DFT results

Formula; Space group; Functional; Result
Pd3La2Ge; Fmmm; DFT (r2SCAN); "interband part of Im ε(ω) at a photon energy of 0.5 eV 70; interband part of Im ε(ω) at a photon energy of 0.75 eV 47; interband part of Im ε(ω) at a photon energy of 1 eV 36; interband part of Im ε(ω) at a photon energy of 1.25 eV 26; interband part of Im ε(ω) at a photon energy of 1.5 eV 19; interband part of Im ε(ω) at a photon energy of 2 eV 14"
PdSr3P4; Immm; DFT (r2SCAN); "interband part of Im ε(ω) at a photon energy of 0.5 eV 7.1; interband part of Im ε(ω) at a photon energy of 0.75 eV 3.5; interband part of Im ε(ω) at a photon energy of 1 eV 3.2; interband part of Im ε(ω) at a photon energy of 1.25 eV 8.0; interband part of Im ε(ω) at a photon energy of 1.5 eV 16; interband part of Im ε(ω) at a photon energy of 2 eV 4.0"
Zn2Pt5Hf; I4/mmm; DFT (r2SCAN); "interband part of Im ε(ω) at a photon energy of 3 eV 26; interband part of Im ε(ω) at a photon energy of 5 eV 8.6"
Pd3HfMg; Cm; DFT (r2SCAN); "interband part of Im ε(ω) at a photon energy of 3 eV 14; interband part of Im ε(ω) at a photon energy of 5 eV 10"
Mg2Hf2Ir3; R-3m; DFT (r2SCAN); "interband part of Im ε(ω) at a photon energy of 3 eV 10; interband part of Im ε(ω) at a photon energy of 5 eV 14"
Sc2Ni6P5; I4/mmm; DFT (r2SCAN); "interband part of Im ε(ω) at a photon energy of 3 eV 13; interband part of Im ε(ω) at a photon energy of 5 eV 8.4"
NiY2As2; P63/mmc; DFT (r2SCAN); "interband part of Im ε(ω) at a photon energy of 0.5 eV 1.8; interband part of Im ε(ω) at a photon energy of 0.75 eV 6.7; interband part of Im ε(ω) at a photon energy of 1 eV 14; interband part of Im ε(ω) at a photon energy of 1.25 eV 23; interband part of Im ε(ω) at a photon energy of 1.5 eV 16; interband part of Im ε(ω) at a photon energy of 2 eV 10"
MgNi3In2; P6/mmm; DFT (r2SCAN); "interband part of Im ε(ω) at a photon energy of 0.5 eV 65; interband part of Im ε(ω) at a photon energy of 0.75 eV 45; interband part of Im ε(ω) at a photon energy of 1 eV 39; interband part of Im ε(ω) at a photon energy of 1.25 eV 24; interband part of Im ε(ω) at a photon energy of 1.5 eV 14; interband part of Im ε(ω) at a photon energy of 2 eV 9.6"
RhLa2S; Cmcm; r²SCAN+rVV10; "interband part of Im ε(ω) at a photon energy of 0.5 eV 34; interband part of Im ε(ω) at a photon energy of 0.75 eV 29; interband part of Im ε(ω) at a photon energy of 1 eV 27; interband part of Im ε(ω) at a photon energy of 1.25 eV 22; interband part of Im ε(ω) at a photon energy of 1.5 eV 18; interband part of Im ε(ω) at a photon energy of 2 eV 12"
SrCaCu; C2/m; DFT (r2SCAN); "interband part of Im ε(ω) at a photon energy of 0.5 eV 80; interband part of Im ε(ω) at a photon energy of 0.75 eV 49; interband part of Im ε(ω) at a photon energy of 1 eV 27; interband part of Im ε(ω) at a photon energy of 1.25 eV 16; interband part of Im ε(ω) at a photon energy of 1.5 eV 10; interband part of Im ε(ω) at a photon energy of 2 eV 5.5"
Sn4Li5Na2; R-3m; DFT (r2SCAN); "interband part of Im ε(ω) at a photon energy of 3 eV 14; interband part of Im ε(ω) at a photon energy of 5 eV 4.2"
InPtZr2; P4/mmm; DFT (r2SCAN); "interband part of Im ε(ω) at a photon energy of 0.5 eV 81; interband part of Im ε(ω) at a photon energy of 0.75 eV 42; interband part of Im ε(ω) at a photon energy of 1 eV 32; interband part of Im ε(ω) at a photon energy of 1.25 eV 25; interband part of Im ε(ω) at a photon energy of 1.5 eV 19; interband part of Im ε(ω) at a photon energy of 2 eV 14"
AgCu7; Fmmm; DFT (r2SCAN); "interband part of Im ε(ω) at a photon energy of 3 eV 6.4; interband part of Im ε(ω) at a photon energy of 5 eV 6.4"
Cu3BaGe2; C2/m; DFT (r2SCAN); "interband part of Im ε(ω) at a photon energy of 0.5 eV 28; interband part of Im ε(ω) at a photon energy of 0.75 eV 29; interband part of Im ε(ω) at a photon energy of 1 eV 24; interband part of Im ε(ω) at a photon energy of 1.25 eV 20; interband part of Im ε(ω) at a photon energy of 1.5 eV 23; interband part of Im ε(ω) at a photon energy of 2 eV 16"
LaZnGa; P63/mmc; DFT (r2SCAN); "interband part of Im ε(ω) at a photon energy of 3 eV 9.2; interband part of Im ε(ω) at a photon energy of 5 eV 11"
Pt2LaCa2; P21/m; DFT (r2SCAN); "interband part of Im ε(ω) at a photon energy of 0.5 eV 50; interband part of Im ε(ω) at a photon energy of 0.75 eV 39; interband part of Im ε(ω) at a photon energy of 1 eV 32; interband part of Im ε(ω) at a photon energy of 1.25 eV 24; interband part of Im ε(ω) at a photon energy of 1.5 eV 17; interband part of Im ε(ω) at a photon energy of 2 eV 11"